Simulation summary

- ZnBe₂F₆ in C2/c: DFT-HSE06 theoretical smallest direct gap 8.49 eV, volumetric mass density 3.07 g/cm³, energy relative to competing phases 22 meV per atom
- dibismuth tetroxide in Pnna: DFT-HSE06 theoretical smallest direct gap 2.36 eV, volumetric mass density 9.01 g/cm³, energy relative to competing phases 25 meV per atom; vs measured: BiO2 (monoclinic, C2/c): optical gap = 2.0 eV (powder, UV-Vis diffuse reflectance)
- low-temperature germanium disulphide in Fdd2: DFT-HSE06 theoretical smallest direct gap 3.61 eV, theoretical electronic band gap E_g with SOC included 3.52 eV; vs measured: GeS2 (amorphous): optical gap = 3.07 eV
- Sc₂V₂O₇ in Fd3̄m: DFT-HSE06 theoretical smallest direct gap 2.68 eV
- Be₂PoTe in Pmc2₁: DFT-HSE06 theoretical smallest direct gap 2.61 eV
- zinc-blende indium mononitride: DFT-HSE06 theoretical smallest direct gap 0.50 eV, theoretical electronic band gap E_g with SOC included 0.50 eV; vs measured: band gap = 0.61 eV (zincblende, direct)
- Li₁₁Mg₂N₅ in P6₃/mmc: DFT-HSE06 theoretical smallest direct gap 3.64 eV
- KHf₂N₃ in I4/mmm: DFT-HSE06 theoretical smallest direct gap 2.51 eV, theoretical electronic band gap E_g with SOC included 2.40 eV
- BeAlAsTe in R3m: HSE06+D3 theoretical smallest direct gap 3.04 eV, theoretical electronic band gap E_g with SOC included 2.02 eV, volumetric mass density 4.55 g/cm³, energy relative to competing phases 21 meV per atom
- K4TlVMo2O12 in P-1: DFT-HSE06 theoretical smallest direct gap 4.02 eV
- Ca2PbTiSi2O10 in P-1: DFT-HSE06 theoretical smallest direct gap 4.04 eV
- Cd4(SH)S3Br in P21/m: DFT-HSE06 theoretical smallest direct gap 2.57 eV, theoretical electronic band gap E_g with SOC included 2.54 eV
- ordered CdIn₁.₂Al₀.₈S₄ in I4̄: DFT-HSE06 theoretical smallest direct gap 3.06 eV, theoretical electronic band gap E_g with SOC included 3.04 eV
- LiAgAl2Se4 in I-4: DFT-HSE06 theoretical smallest direct gap 3.23 eV, theoretical electronic band gap E_g with SOC included 3.15 eV
- silicon ditelluride in Ibam: DFT-HSE06 theoretical smallest direct gap 0.89 eV
- Al3TaW3N8 in P63/mmc: DFT-r2SCAN theoretical smallest direct gap 1.35 eV
- MgSeO₄·2H₂O in R3: DFT-HSE06 theoretical smallest direct gap 6.06 eV
- In₂V₃Cl₈ in C2/m: DFT-HSE06 theoretical smallest direct gap 3.17 eV
- HoZnAsO in R3̄m: DFT-HSE06 (remark: 4f levels left out) theoretical smallest direct gap 1.37 eV, theoretical electronic band gap E_g with SOC included 1.18 eV
- ScBO3 in C2/c: DFT-HSE06 theoretical smallest direct gap 6.29 eV, volumetric mass density 3.65 g/cm³, energy relative to competing phases 19 meV per atom; vs measured: ScBO3 (calcite type, R-3c): density = 3.45 g/cm³
- RhTaO4 in I41md: DFT-HSE06 theoretical smallest direct gap 2.77 eV, theoretical electronic band gap E_g with SOC included 2.73 eV
- ZnTa₂F₁₂ in R3̄: DFT-HSE06 theoretical smallest direct gap 8.42 eV
- LiCuZnTe₂ in P4̄m2: DFT-HSE06 theoretical smallest direct gap 1.70 eV, theoretical electronic band gap E_g with SOC included 1.48 eV, volumetric mass density 5.44 g/cm³, energy relative to competing phases 49 meV per atom
- Sr₃Hg₉TeS₁₁ in C2: DFT-HSE06 theoretical smallest direct gap 1.74 eV, theoretical electronic band gap E_g with SOC included 1.70 eV
- PbAl₂O(BO₃)₂ in R3̄c: DFT-r2SCAN theoretical smallest direct gap 5.05 eV
- Sc₂Hf₅O₁₃ in P1̄: DFT-HSE06 theoretical smallest direct gap 5.97 eV
- SrLaInSeS₃ in Pmc2₁: DFT-HSE06 theoretical smallest direct gap 2.52 eV, theoretical electronic band gap E_g with SOC included 2.39 eV
- Sr₁₀V₆O₂₅ in P6̄: DFT-HSE06 theoretical smallest direct gap 3.55 eV, theoretical electronic band gap E_g with SOC included 3.55 eV
- BeAs2O6 in C2/c: DFT-HSE06 theoretical smallest direct gap 5.46 eV
- PbSnP₄N₈ in Cm: DFT-HSE06 theoretical smallest direct gap 3.87 eV, theoretical electronic band gap E_g with SOC included 3.55 eV
- ordered SrGe₀.₅Si₀.₅P₂ in I4̄: HSEsol theoretical smallest direct gap 1.85 eV, theoretical electronic band gap E_g with SOC included 1.54 eV, volumetric mass density 3.62 g/cm³, energy relative to competing phases 40 meV per atom
- RbHfON in P4/nmm: r2SCAN+rVV10 theoretical smallest direct gap 2.53 eV